Formula	System	Theory	Enthalpy of solution of V [eV]	E_sol(V) at the solubility limit [eV]	Lattice volume change per dissolved vanadium atom [Å^3]
eta-Hf3N2	V at infinite dilution	r²SCAN	0.72	0.98	-5.3
AuCd-type MoIr	V at infinite dilution	r²SCAN	-0.52	0.28	-1.6